Calculated properties

otherwise H-covered Si(001)-2×1, with its top layer of Ge, gain peak (mostly the symmetric B-H stretch of BH2 bonded to two Ge) in the infrared difference spectrum (after less before, reacting groups only, field normal to the surface, 20 cm-1 line width) of the step B2H6(g) → BH3* + BH3(g) (at the two atoms of one dimer (bare Ge and bare Ge)), supercell cross-section 2.4 nm²
functional: r2SCAN+rVV10
remark: not checked against measurements; this method's intensities are noisy on Si and Ge, and weak ones by twofold or more; the product may have lower forms
IR intensity gain per cell, expressed as a single line of equal peak height: 21 km/mol

α-cristobalite SiO2(101) surface with 4.9 single silanol groups per nm², gain peak (mostly the O-H stretch of OH bonded to Hf and Si) in the infrared difference spectrum (after less before, reacting groups only, field normal to the surface, 20 cm-1 line width) of the step Hf-O-H* + SiCl4 → Hf-O-SiCl3* + HCl (earlier: HfCl4 binds at O-H and loses Cl as HCl, then H2O replaces the grafted group's Cl with OH, releasing HCl (three times)), supercell cross-section 1.6 nm²
functional: r2SCAN+rVV10
remark: not checked against measurements; the product may have lower forms
IR intensity gain per cell, expressed as a single line of equal peak height: 6.0 km/mol